compound; space group; system; theory; remark; result
beta-cobalt(II) pyroarsenate; C2/m; (110) surface plane, 14.9 Å thick; HSE06; doubtful: the cells may differ in a second way, such as a distortion that only some of them made, so their differences needn't come from the stated change; electron affinity (EA) 4.1 eV
Ta4Ir intermetallic; I4/m; Co incorporated on the Ir sublattice, 1-in-5 replacement; PET-OMat-S (machine-learned potential); -; energy of substitution 1.4 eV
ScTi3 intermetallic; Cmcm; (001) surface plane, 9.3 Å thick; MACE-MPA-0 (machine-learned potential); -; γ_surf 1.5 J/m²
indium gallium aluminum arsenide In2GaAlAs4; R3m; neutral Ga-on-Al antisite defect, pure-element reservoirs, 32-atom supercell; PBEsol+D3; doubtful: it includes the strain energy of another functional's geometry; E_f 0.3 eV
SnZn2SiN4; I-4; neutral vacancy on the Sn sublattice, pure-element reservoirs, 40-atom supercell; BLYP+D3; doubtful: it includes the strain energy of another functional's geometry; E_f 7.2 eV
potassium silver arsenide K2AgAs; Cmcm; Mn incorporated on the Ag sublattice, 12.5% Mn-doped; HSE06; -; "calculated HOMO-LUMO energy gap ΔE_HL 0.706 eV; net μ_spin per cell 4 μ_B; maximum site-projected spin moment 4.019 μ_B"
scandium arsenide Sc2As; P-62m; (10-10) surface plane, 6.3 Å thick; HSEsol; doubtful: it includes the strain energy of another functional's geometry; γ_surf 1.2 J/m²
Ba5Sr4Ca4 intermetallic; P-1; neutral vacancy on the Ca sublattice (site 1 of 2), pure-element reservoirs, 26-atom supercell; PBEsol; -; E_f 0.8 eV